Calculated properties

Crystal	System	Functional	Remark	Result
amorphous In-Zn oxide (In:Zn = 2:1)	O atom (bonded to 1 In and 3 Zn; 3.94 Å from the defect) at interstitial H (charge +1; as a hydroxyl; nearest metals Zn at 2.4 Å, Zn at 2.6 Å, In at 2.7 Å, In at 2.9 Å and In at 2.9 Å)	LAK on r2SCAN geometries	such values missed their lab check; a learned potential made the glass	nuclear quadrupole coupling constant C_Q of ¹⁷O 1.24 MHz
In-Zn-O in the amorphous phase (In:Zn at. ratio 5:1)	O atom (bonded to 4 In; 2.71 Å from the defect) at interstitial H (charge -1; as a hydroxyl; nearest metals In at 2.4 Å, In at 2.7 Å, In at 2.8 Å, In at 2.8 Å and Zn at 3.2 Å)	r²SCAN	such values missed their lab check; a learned potential made the glass; it may ionize in a larger cell; metals trap two of the electrons, and in HSE06 such forms are almost never as stable as charge +1; includes a lasting rearrangement of the glass	nuclear quadrupole coupling constant C_Q of ¹⁷O -1.68 MHz; asymmetry parameter of the nuclear quadrupole interaction 0.86
amorphous In-Ga-Zn oxide (In:Ga:Zn = 1:3:6)	O atom (bonded to 1 In and 3 Zn; 3.35 Å from the defect) at an O vacancy holding two H (charge 0; as two H on metals; the missing O was bonded to 1 Ga and 3 Zn; nearest metals Ga at 1.6 Å, Zn at 2.1 Å, Zn at 2.2 Å, Zn at 2.7 Å and Zn at 3.4 Å)	r²SCAN	such values missed their lab check; a learned potential made the glass	nuclear quadrupole coupling constant C_Q of ¹⁷O -1.16 MHz; asymmetry parameter of the nuclear quadrupole interaction 0.32
In-Zn-O in the amorphous phase (In:Zn at. ratio 1:1)	O atom (bonded to 2 In and 2 Zn; 2.60 Å from the defect) at interstitial H (charge -1; as H on metal; nearest metals In at 1.8 Å, In at 1.9 Å, Zn at 2.9 Å, Zn at 3.0 Å and Zn at 3.2 Å)	HSE06 on r2SCAN geometries	such values missed their lab check; a learned potential made the glass; usually not the lowest form at this charge	nuclear quadrupole coupling constant C_Q of ¹⁷O 1.69 MHz
a-In–Ga–Zn–O with cation ratio In:Ga:Zn = 2:3:1	O atom (bonded to 2 In and 1 Ga; 3.78 Å from the defect) at interstitial H (charge -1; as a hydroxyl; nearest metals Ga at 2.4 Å, Ga at 2.5 Å, In at 2.6 Å, Ga at 2.7 Å and In at 2.9 Å)	HSE06 on r2SCAN geometries	such values missed their lab check; a learned potential made the glass; it may ionize in a larger cell; metals trap two of the electrons, and in HSE06 such forms are almost never as stable as charge +1	nuclear quadrupole coupling constant C_Q of ¹⁷O 5.87 MHz
amorphous In-Ga-Zn oxide (In:Ga:Zn = 3:2:1)	O atom (bonded to 1 In and 2 Ga; 2.75 Å from the defect) at interstitial H (charge -1; as H on metal; nearest metals In at 1.8 Å, Ga at 2.0 Å, Zn at 2.0 Å, Ga at 2.8 Å and Ga at 3.1 Å)	LAK on r2SCAN geometries	such values missed their lab check; a learned potential made the glass; usually not the lowest form at this charge	nuclear quadrupole coupling constant C_Q of ¹⁷O 5.93 MHz
non-crystalline InGaZnO$_{4}$	O atom (bonded to 2 In and 2 Zn; 3.85 Å from the defect) at an O vacancy with one H 2.7 Å away (charge -1; as H on metal; the missing O was bonded to 1 In and 2 Zn; the metals nearest to the vacant site are Zn at 1.2 Å, Zn at 1.8 Å, In at 2.3 Å, Ga at 2.9 Å and Ga at 2.9 Å)	HSE06 on r2SCAN geometries	such values missed their lab check; a learned potential made the glass; metals trap two of the electrons, and in HSE06 such forms are almost never as stable as charge +1	nuclear quadrupole coupling constant C_Q of ¹⁷O 3.67 MHz
In-Ga-O in the amorphous phase (In:Ga at. ratio 1:1)	O atom (bonded to 1 In and 3 Ga; 2.65 Å from the defect) at an O vacancy holding one H (charge -1; as H on metal; the missing O was bonded to 3 In and 1 Ga; nearest metals Ga at 1.9 Å, In at 2.4 Å, In at 2.6 Å, In at 2.7 Å and In at 3.1 Å)	HSE06 on r2SCAN geometries	such values missed their lab check; a learned potential made the glass; it may ionize in a larger cell; metals trap two of the electrons, and in HSE06 such forms are almost never as stable as charge +1; includes a lasting rearrangement of the glass	nuclear quadrupole coupling constant C_Q of ¹⁷O -1.65 MHz
a-In–Ga–Zn–O with cation ratio In:Ga:Zn = 1:3:2	O atom (bonded to 2 Ga and 1 Zn; 3.03 Å from the defect) at an O vacancy holding one H (charge -1; as H on metal; the missing O was bonded to 2 Ga and 1 Zn; nearest metals Ga at 1.5 Å, Ga at 1.6 Å, Zn at 2.0 Å, Ga at 3.5 Å and Zn at 3.5 Å)	HSE06 on r2SCAN geometries	such values missed their lab check; a learned potential made the glass; metals trap two of the electrons, and in HSE06 such forms are almost never as stable as charge +1; the sign means little, as η is near 1	nuclear quadrupole coupling constant C_Q of ¹⁷O -3.85 MHz
In-Ga-O in the amorphous phase (In:Ga at. ratio 1:5)	O atom (bonded to 2 In and 2 Ga at 1.91 to 2.23 Å), defect-free, quenched sample 3	HSE06 on r2SCAN geometries	such values missed their lab check; a learned potential made the glass	nuclear quadrupole coupling constant C_Q of ¹⁷O -3.14 MHz
a-In–Ga–Zn–O with cation ratio In:Ga:Zn = 10:1:1	O atom (bonded to 3 In and 1 Ga; 3.20 Å from the defect) at an O vacancy holding one H (charge +1; as H on metal; the missing O was bonded to 2 In and 1 Ga; nearest metals In at 1.8 Å, In at 2.2 Å, Ga at 2.8 Å, In at 3.2 Å and In at 3.6 Å)	r²SCAN	such values missed their lab check; a learned potential made the glass; the sign means little, as η is near 1	nuclear quadrupole coupling constant C_Q of ¹⁷O 4.36 MHz; asymmetry parameter of the nuclear quadrupole interaction 0.93
In-Ga-O in the amorphous phase (In:Ga at. ratio 2:1)	O atom (bonded to 4 In at 2.15 to 2.58 Å), defect-free, quenched sample 6	r²SCAN	such values missed their lab check; a learned potential made the glass	nuclear quadrupole coupling constant C_Q of ¹⁷O 3.64 MHz; asymmetry parameter of the nuclear quadrupole interaction 0.43
amorphous In-Zn oxide (In:Zn = 1:5)	O atom (bonded to 1 In and 3 Zn at 1.88 to 2.15 Å), defect-free, quenched sample 4	HSE06 on r2SCAN geometries	such values missed their lab check; a learned potential made the glass; the sign means little, as η is near 1	nuclear quadrupole coupling constant C_Q of ¹⁷O 2.05 MHz
Ga-Zn-O in the amorphous phase (Ga:Zn at. ratio 5:1)	O atom (bonded to 2 Ga and 1 Zn; 3.39 Å from the defect) at interstitial H (charge -1; as H on metal; nearest metals Ga at 1.6 Å, Zn at 1.9 Å, Ga at 3.0 Å, Ga at 3.2 Å and Ga at 3.2 Å)	LAK on r2SCAN geometries	such values missed their lab check; a learned potential made the glass; usually not the lowest form at this charge	nuclear quadrupole coupling constant C_Q of ¹⁷O 5.48 MHz
In-Ga-O in the amorphous phase (In:Ga at. ratio 3:1)	O atom (bonded to 3 In; 2.67 Å from the defect) at interstitial H (charge +1; as a hydroxyl; nearest metals In at 2.6 Å, Ga at 2.6 Å, Ga at 2.7 Å, In at 2.9 Å and In at 2.9 Å)	LAK on r2SCAN geometries	such values missed their lab check; a learned potential made the glass	nuclear quadrupole coupling constant C_Q of ¹⁷O 1.51 MHz
a-In–Ga–Zn–O with cation ratio In:Ga:Zn = 5:1:6	O atom (bonded to 2 In and 2 Zn; 3.54 Å from the defect) at an O vacancy holding one H (charge -1; as H on metal; the missing O was bonded to 2 In and 1 Ga; nearest metals Ga at 1.6 Å, In at 1.7 Å, In at 2.4 Å, Zn at 3.3 Å and Zn at 3.7 Å)	LAK on r2SCAN geometries	such values missed their lab check; a learned potential made the glass; it may ionize in a larger cell; metals trap two of the electrons, and in HSE06 such forms are almost never as stable as charge +1	nuclear quadrupole coupling constant C_Q of ¹⁷O 2.56 MHz
In-Zn-O in the amorphous phase (In:Zn at. ratio 1:3)	O atom (bonded to 2 In and 2 Zn; 2.81 Å from the defect) at an O vacancy holding two H (charge 0; as two H on metals; the missing O was bonded to 3 In and 1 Zn; nearest metals In at 1.7 Å, Zn at 2.3 Å, In at 2.4 Å, In at 2.7 Å and In at 3.6 Å)	r²SCAN	such values missed their lab check; a learned potential made the glass	nuclear quadrupole coupling constant C_Q of ¹⁷O -2.27 MHz; asymmetry parameter of the nuclear quadrupole interaction 0.49
Ga-Zn-O in the amorphous phase (Ga:Zn at. ratio 2:1)	O atom (bonded to 1 Ga and 2 Zn; 2.92 Å from the defect) at an O vacancy holding one H (charge -1; as H on metal; the missing O was bonded to 3 Ga; nearest metals Ga at 1.2 Å, Ga at 1.8 Å, Ga at 2.8 Å, Ga at 2.9 Å and Zn at 3.5 Å)	LAK on r2SCAN geometries	such values missed their lab check; a learned potential made the glass; metals trap two of the electrons	nuclear quadrupole coupling constant C_Q of ¹⁷O 4.01 MHz
amorphous In-Ga-Zn oxide (In:Ga:Zn = 1:4:1)	O atom (of a hydroxyl; neighbours Ga at 1.93 Å (which has 5 O), In at 2.30 Å (6 O); H at 0.967 Å; 0.97 Å from the defect) at interstitial H (charge +1; as a hydroxyl; nearest metals Ga at 2.4 Å, In at 2.8 Å, Ga at 2.8 Å, Ga at 3.0 Å and In at 3.1 Å)	LAK on r2SCAN geometries	such values missed their lab check; a learned potential made the glass; the sign means little, as η is near 1	nuclear quadrupole coupling constant C_Q of ¹⁷O 7.31 MHz; asymmetry parameter of the nuclear quadrupole interaction 0.90
a-In–Ga–Zn–O with cation ratio In:Ga:Zn = 2:1:3	O atom (bonded to 2 In and 2 Zn; to 1 In and 2 Zn without the defect; 2.99 Å from the defect) at an O vacancy (charge 0; the missing O was bonded to 1 In and 3 Zn; nearest metals In at 1.4 Å, Zn at 1.9 Å, Zn at 2.0 Å, Zn at 2.2 Å and Zn at 3.2 Å)	r²SCAN	such values missed their lab check; a learned potential made the glass	nuclear quadrupole coupling constant C_Q of ¹⁷O 4.44 MHz; asymmetry parameter of the nuclear quadrupole interaction 0.64
In-Ga-O in the amorphous phase (In:Ga at. ratio 1:2)	O atom (bonded to 3 In and 1 Ga; 3.11 Å from the defect) at interstitial H (charge +1; as a hydroxyl; nearest metals Ga at 2.5 Å, In at 2.6 Å, Ga at 2.6 Å, In at 2.7 Å and In at 2.9 Å)	HSE06 on r2SCAN geometries	such values missed their lab check; a learned potential made the glass	nuclear quadrupole coupling constant C_Q of ¹⁷O 1.43 MHz
non-crystalline Ga$_{2}$O$_{3}$	O atom (bonded to 3 Ga at 1.83 to 2.01 Å), defect-free, quenched sample 5	HSE06 on r2SCAN geometries	such values missed their lab check; a learned potential made the glass	nuclear quadrupole coupling constant C_Q of ¹⁷O 6.03 MHz
Ga-Zn-O in the amorphous phase (Ga:Zn at. ratio 1:2)	O atom (bonded to 1 Ga and 3 Zn; 3.09 Å from the defect) at interstitial H (charge -1; as a hydroxyl; nearest metals Ga at 2.5 Å, Zn at 2.6 Å, Zn at 2.7 Å, Zn at 2.8 Å and Ga at 2.8 Å)	LAK on r2SCAN geometries	such values missed their lab check; a learned potential made the glass; metals trap two of the electrons, and in HSE06 such forms are almost never as stable as charge +1	nuclear quadrupole coupling constant C_Q of ¹⁷O -3.52 MHz
a-In–Ga–Zn–O with cation ratio In:Ga:Zn = 1:1:4	O atom (bonded to 1 Ga and 3 Zn; 2.54 Å from the defect) at interstitial H (charge -1; as H on metal; nearest metals Zn at 1.6 Å, Zn at 1.8 Å, Zn at 2.7 Å, Zn at 3.0 Å and Ga at 3.1 Å)	HSE06 on r2SCAN geometries	such values missed their lab check; a learned potential made the glass; usually not the lowest form at this charge	nuclear quadrupole coupling constant C_Q of ¹⁷O -2.81 MHz
amorphous In-Ga-Zn oxide (In:Ga:Zn = 1:2:1)	O atom (bonded to 1 In, 1 Ga and 1 Zn; 3.20 Å from the defect) at an O vacancy holding one H (charge +1; as H on metal; the missing O was bonded to 1 In and 2 Ga; nearest metals Ga at 1.9 Å, In at 2.1 Å, Ga at 2.4 Å, Zn at 2.8 Å and In at 3.6 Å)	LAK on r2SCAN geometries	such values missed their lab check; a learned potential made the glass	nuclear quadrupole coupling constant C_Q of ¹⁷O 6.13 MHz
Ga-Zn-O in the amorphous phase (Ga:Zn at. ratio 1:1)	O atom (bonded to 1 Ga and 2 Zn; 3.68 Å from the defect) at an O vacancy (charge 0; the missing O was bonded to 3 Ga; nearest metals Ga at 1.6 Å, Ga at 1.7 Å, Ga at 2.4 Å, Zn at 3.0 Å and Zn at 3.4 Å)	HSE06 on r2SCAN geometries	such values missed their lab check; a learned potential made the glass	nuclear quadrupole coupling constant C_Q of ¹⁷O -4.52 MHz
a-In–Ga–Zn–O with cation ratio In:Ga:Zn = 5:1:3	O atom (bonded to 4 In at 2.10 to 2.42 Å), defect-free, quenched sample 5	r²SCAN	such values missed their lab check; a learned potential made the glass	nuclear quadrupole coupling constant C_Q of ¹⁷O 0.95 MHz; asymmetry parameter of the nuclear quadrupole interaction 0.43
a-In–Ga–Zn–O with cation ratio In:Ga:Zn = 3:1:1	O atom (bonded to 2 In and 2 Zn; to 2 In, 1 Ga and 2 Zn without the defect; 2.84 Å from the defect) at an O vacancy holding one H (charge +1; as H on metal; the missing O was bonded to 2 In and 2 Zn; nearest metals Zn at 1.7 Å, Zn at 1.8 Å, In at 2.5 Å, In at 2.7 Å and Zn at 3.6 Å)	r²SCAN	such values missed their lab check; a learned potential made the glass	nuclear quadrupole coupling constant C_Q of ¹⁷O -1.68 MHz; asymmetry parameter of the nuclear quadrupole interaction 0.52
Ga-Zn-O in the amorphous phase (Ga:Zn at. ratio 1:5)	O atom (neighbours Zn at 1.96 Å (which has 4 O), Zn at 1.97 Å (3 O), Zn at 2.05 Å (4 O), Zn at 2.09 Å (4 O); 2.95 Å from the defect) at an O vacancy (charge 0; the missing O was bonded to 2 Ga and 1 Zn; nearest metals Ga at 1.6 Å, Ga at 1.8 Å, Zn at 2.5 Å, Zn at 3.0 Å and Zn at 3.4 Å)	LAK on r2SCAN geometries	such values missed their lab check; a learned potential made the glass; the sign means little, as η is near 1	nuclear quadrupole coupling constant C_Q of ¹⁷O 2.54 MHz; asymmetry parameter of the nuclear quadrupole interaction 0.97
amorphous In2O3	O atom (bonded to 4 In at 2.14 to 2.24 Å), defect-free, quenched sample 7	r²SCAN	such values missed their lab check; a learned potential made the glass; the sign means little, as η is near 1	nuclear quadrupole coupling constant C_Q of ¹⁷O -1.63 MHz; asymmetry parameter of the nuclear quadrupole interaction 0.98